Calculated properties

Calculations on monoclinic hafnium niobium cobalt silicide HfNbCoSi2 (space group #12) (-3% (010) biaxial strain) with HSE06 hybrid DFT yield a theoretical electronic band gap of 0.00 eV.